First-principles data

Crystal; Space group; System; Method; Result
PdTeO3; P21/m; -; rVV10; "hole eff. mass (directional harmonic avg.) 1.821 m_0; arithmetic mean of the Voigt and Reuss shear moduli 19.92 GPa; E_VRH 51.86 GPa; ν (Hill average) 0.301"
NaRhTe2; R-3m; -; HSE06 hybrid DFT; volume per atom 25.3 Å^3/atom
BaGa2Si2; P-3m1; -; PET-OMat-S (machine-learned potential); lowest zone-center optical phonon frequency (negative if imaginary) 27.20 cm-1
TiMoPt2Al4; Pmmm; -; r2SCAN meta-GGA; formation enthalpy -0.64 eV per atom
LaTaGe; P4/nmm; -; OFR2; density of states within about 0.2 eV of the Fermi energy 0.695 states/eV per atom
CaAl2As2; R-3m; on the lattice of CaIn2As2; GW (G0W0@r2SCAN); calculated VBM–CBM gap 0.89 eV
Li2O; Pnma; +1% uniaxial strain along [010], other dimensions held; HSE06 hybrid DFT; calculated Eg^dir 7.385 eV
In4GaP4As; I-4m2; at 2 GPa; DFT-LDA; volume per atom 23.7 Å^3/atom
SiGe3S4Se4; P1; -; r2SCAN+D3(BJ); volume per atom 25.9 Å^3/atom
Cs2KI3; P-3m1; -; DFT (PBEsol); volume per atom 51.3 Å^3/atom
Y3AsTe2; P-3m1; -0.75% biaxial strain in the (0001) plane; r2SCAN meta-GGA; "lattice constant a 4.215 Å; c-axis length 10.74 Å; mass density 5.996 g/cm3; mean nearest-neighbour distance 2.968 Å; smallest first-neighbour distance of arsenic 2.867 Å; longest center-to-vertex distance in the As coordination polyhedron 2.867 Å"
Ta3Te4; P63/m; -; r2SCAN+SOC; volume per atom 26.1 Å^3/atom